yttrium platinum antimonide (F-43m) (element: Y) was studied in GIPAW in r2SCAN-L, on the structure from r2SCAN, where its largest span of ⁸⁹Y's shielding equals 0 ppm. Within r2SCAN+U+rVV10, chalcophanite (ZnMn₃O₇·3H₂O) (remark: the magnetic order is undecided) is found to have a max. atomic moment of 2.61 μ_B, a Js of 0.63 T and an energy advantage of parallel spin alignment over the best alternative arrangement of 0.0 meV per magnetic atom. Within r2SCAN meta-GGA, ScMgIn (P-62m) is found to have a density ρ of 4.46 g/cm3, a decomposition energy (negative if stable) of 20 meV atom⁻¹, a cohesive energy of 3.08 eV/atom and a density of states at the Fermi level of 0.17 per eV per atom. Within r2SCAN meta-GGA, the (20-21) surface of Mn₂Co₃Si (P6₃/mmc) is found to have a surface energy per unit area of 2.25 J m-2.